Crystal  Space group  System  Theory  Remark  Result
hydroxylated monoclinic HfO2(-111), with 2.3 terminal OH and 2.3 bridging OH per nm²  -  reaction O-H* + Mo(NtBu)2(NMe2)2 → O-Mo(NtBu)2(NMe2)* + HNMe2 (first ligand exchange), 1.31 nm² cell  r2SCAN+rVV10  this method missed its lab check on barriers; no saddle was found; the barrier from the intact adsorbed state is unknown  activation barrier (from the start of the path) 0.00 eV; overall barrier (largest rise from any state to a later one, desorption included) 0.92 eV
perovskite-phase SrTiO3 with Zr occupying 1 of the Ti sites in 4 formula units  -  stress-free, space group P1, pseudocubic axes a ≤ b ≤ c  PBEsol on r2SCAN+rVV10 geometries  this method missed its lab check; its symmetry isn't settled  optical permittivity along a 5.68; optical permittivity along b 5.68; optical permittivity along c 5.51
gaseous SnMe2  -  name: dimethyltin  binary-encounter-Bethe (BEB) theory on Hartree-Fock orbitals with an ωB97M-V threshold  not checked against measurements  electron-impact ionization rate coefficient (Maxwellian electrons, kT = 2 eV) 8e-16 m³/s; electron-impact ionization rate coefficient (Maxwellian electrons, kT = 3 eV) 4.5e-15 m³/s; electron-impact ionization rate coefficient (Maxwellian electrons, kT = 5 eV) 2.2e-14 m³/s; electron-impact ionization rate coefficient (Maxwellian electrons, kT = 10 eV) 9.2e-14 m³/s
Sc2Ni  Fd-3m  r2SCAN structure  HSE06 + Boltzmann transport with a constant mean free path  the same calculation in r2SCAN missed its lab check  ordinary weak-field Hall coefficient at 295 K (negative if electron-like) 2.02 ×10⁻¹⁰ m³/C
bare NiAl(110)  -  surface Ni atom (bonded to 6 Al and 4 Ni, and to Si of the adsorbate; 0.1 Å below the adsorbate-free surface's top heavy atom) beside reacted SiMeCl3 (split into CH3Cl2Si (on Ni) and Cl (on Al and Ni)), coverage 1.08 per nm²  r2SCAN on r2SCAN+rVV10 geometries  other products may be lower  Bader charge of Ni (ground state) -1.95 e; Bader charge of Ni (with the core hole, counting its charge) -1.14 e
N_O in amorphous In-Ga-Zn-O (In:Ga:Zn = 1:2:1)  -  at an O site originally bonded to Zn at 1.87 Å, Zn at 1.91 Å, In at 1.99 Å  HISS  a learned potential made the glass; not checked against measurements, and a related check on crystals missed; one site in one model  reaction energy of filling the O vacancy (negative if favourable) (from ½N2, charge 0 when empty and -1 when filled, Fermi level at the conduction band minimum) -0.05 eV; reaction energy of filling the O vacancy (negative if favourable) (from ½N2, charge +2 when empty and -1 when filled, Fermi level at the conduction band minimum) -1.81 eV
monoclinic (P21/c) HfO2 with Pb on 9.38% of the cation sites and compensating vacancies on 4.69% of the O sites  -  stress-free, one quasi-random Hf29Pb3O61 cell  HSE06 on r2SCAN+rVV10 geometries  not checked against measurements  highest filled level relative to the polar Pca21 phase's (aligned at the anions) 0.10 eV; lowest empty level relative to the polar Pca21 phase's (aligned at the anions) -0.06 eV
cyclopentadiene (C5H6) on the mixed Al/Rh termination of RhAl(110)  -  -  optB88-vdW//rev-vdW-DF2  the same calculation in rev-vdW-DF2 missed its lab check  adsorption energy (negative if bound) -1.51 eV; formation energy (against CH4(g) and H2(g)) 4.46 eV
gas-phase dissociative electron attachment e⁻ + ZrMe → Zr + CH3⁻  -  -  r2SCAN-D4//ωB97X-D3(BJ)  not checked against measurements; a ground state's spin is unsure; an atom's spin-orbit lowering may be too small  thermochemical threshold energy at 0 K 2.78 eV
O vacancy in the vicinity of the a-In3GaZn2O8/a-Al2O3 interface  -  2.6 Å into the amorphous In3GaZn2O8 from interface 1, at a site bonded to 3 In + 1 Zn  hybrid DFT (HSE06)  one site in one model; the glass itself may hold the carrier; the defect moves or rebonds away from this site; a lower structure may be missing; this method missed its lab check; includes rebonding  mass-weighted displacement ΔQ between the charge states (+2/0) 21.4 amu^½ Å
the gas-phase ion-pair formation e⁻ + Ni(MeCp)H → Ni(MeCp)⁺ + H⁻ + e⁻  -  -  ωB97M-V//ωB97X-D3(BJ)  not checked against measurements; a ground state's spin is unsure  thermochemical threshold energy at 0 K 8.77 eV
In–O bond cleavage in InF2(H2O)-OIn(OH)2(H2O) (a cluster model of In2O3) by HF2⁻ in aqueous solution  -  3 further explicit waters, etchant at 1 mol/L, a path on which the metal first binds the new group  r2SCAN-D4/SMD//B3LYP-D4  this method missed its lab check; the metal has fewer neighbors than in many solids, so may react far more easily than its film; the metal may hold too few waters; ωB97M-V's barriers on metals are below measured ones; forms with a further bridge, which can be much lower, were left out  Gibbs energy barrier at 25 °C (largest rise from the reactants or any minimum reached first) 45.4 kJ/mol; log10 of the Eyring rate per bond in s⁻¹ (25 °C, 1 mol/L of etchant) 4.8
D019 Al3Y  P6_3/mmc  r2SCAN structure  PBEsol + Boltzmann transport with a constant mean free path  the same calculation in r2SCAN missed its lab check; so anisotropic that a polycrystal's value can lie far from the mean  apparent carrier density from the size of the mean Hall coefficient at 295 K 4.12 ×10²² cm⁻³; Hall mobility at 295 K per nm of mean free path 0.841 cm²/(V s)
reactant complex of the gas-phase ligand exchange Cu(dmap)2 + SiH2Cl2 → Cu(dmap)Cl + SiH2ClOCH(CH2N(CH3)2)(CH3)  -  doublet; dmap: 1-dimethylamino-2-propoxide  r2SCAN-D4//ωB97X-D3(BJ)  not checked against measurements  enthalpy at 298 K relative to the separated reactants -58.9 kJ/mol
the Al adatom on Al-terminated fluorite AuAl2(111)  -  ideal cut, lowest-energy termination  RPBE  not checked against measurements; this ideal face wouldn't be stable in equilibrium  effective formation energy (against the bulk, stoichiometric crystal at 300 °C) 0.11 eV
In-Ga-Zn oxide (amorphous, 3:1:2 metal atomic ratio)  -  O atom (neighbours Ga at 1.86 Å (which has 5 O), Zn at 1.96 Å (4 O), In at 2.08 Å (6 O); 2.16 Å from the defect) at an O vacancy (charge +2; the missing O was bonded to 2 In and 1 Ga; nearest metals In at 2.2 Å, In at 2.5 Å, Ga at 3.0 Å, Ga at 3.1 Å and In at 3.3 Å), 1 eV broadening, energy scale calibrated to ZnO's measured peak  r2SCAN with half a core hole  not checked against measurements; a learned potential made the glass; includes a lasting rearrangement of the glass  peak cross-section of the O K-edge absorption (1st of 2 peaks) 1.12 Mb; peak cross-section of the O K-edge absorption (2nd of 2 peaks) 0.97 Mb
scandium-doped GaN, hexagonal BN-like polymorph with planarity enforced, 41.7% cation-site doping  -  clamped to the wurtzite phase's (0001) plane at +2% biaxial strain, one quasi-random Ga28Sc20N48 cell  DFT (LDA)  not checked against measurements  lattice constant a 3.369 Å; lattice constant c 4.588 Å
clean amorphous Al2O3 surface  -  reaction HfCl4 → HfCl3* + Cl* (dissociative adsorption), 1.11 nm² cell  transition-state theory on HSE06-D3(BJ)//r2SCAN+rVV10  r2SCAN+rVV10 missed its lab check on barriers; one patch of a glass that a learned potential made  log10 of the rate constant of crossing the barrier in s⁻¹ (from the adsorbed state, 100 °C) 10.7; log10 of the rate constant of crossing the barrier in s⁻¹ (from the adsorbed state, 200 °C) 11.0; log10 of the rate constant of crossing the barrier in s⁻¹ (from the adsorbed state, 300 °C) 11.2; log10 of the rate constant of crossing the barrier in s⁻¹ (from the adsorbed state, 400 °C) 11.3
surface reaction AlH(CH3)2Cl_ads + Cu_ads → AlH(CH3)Cl_ads + Cu(CH3)_ads on Al-terminated θ-CuAl2(001)  -  -  RPBE//rev-vdW-DF2  this method puts whole depositions too far uphill; an adsorbate has partly split; the surface itself rearranges  reaction energy (each species adsorbed separately) -0.21 eV
gas-phase reaction WCl5 + Si(OCH3)(OSiH3)3 → W(OSi(OSiH3)3)Cl4 + CH3Cl  -  second reactant: a molecular model of a methoxy group; surface modeled: silica  ωB97M-V//ωB97X-D3(BJ)  not checked against measurements; strong spin-orbit coupling is left out  transition-state enthalpy at 298 K (relative to the separated reactants, doublet path, step 1 of 2) 101.9 kJ/mol
fluorosilicate glass (SiOF) with 7% F (modelled as Si36F8O68)  -  reaction Si-F + NH3 → Si-NH2 + HF of one molecule with one Si-F bond, at one 1.58 Å bond picked as typical, with the attacked Si bonded to F at 1.58, O at 1.60, O at 1.61 and O at 1.61 Å, and the leaving F to 1 Si, at the transition state  r2SCAN+rVV10  the glass is a bond-switching model  Bader charge of the attacked Si 3.23 e; Bader charge of the leaving F -0.80 e; Bader charge of the molecule's N -1.53 e; Bader charge of the transferred H 0.60 e
MoOCl4* + SiH3* → MoOCl3* + SiH3Cl* on Mo3Si(110) (Si termination)  -  -  RPBE//rev-vdW-DF2  this method puts whole depositions too far uphill  reaction energy (each species adsorbed separately) -0.43 eV
bare Pt(111)  -  reaction MoOF4 → MoOF3* + F*, 1.07 nm² cell  optB88-vdW//r2SCAN+rVV10  not checked against measurements; its electronic state is in doubt; the product is barely a minimum  reaction energy (from the separated reactants to the adsorbed products) 0.35 eV
atomic Cl adsorbed on fluorinated rutile TiO2(110), with 5.2 terminal F and 5.2 bridging F per nm²  -  coverage 0.87 per nm²  RPBE-D3//r2SCAN+rVV10  not checked against measurements; a self-trapped state could be lower; the gap nearly closes, so it's sensitive to the cell and method; depends on the slab's thickness; the surface is metastable, as it has a lower form; a bond of the surface opens  adsorption energy (negative if bound) -0.80 eV; adsorption energy (against half a free Cl2 molecule) 0.50 eV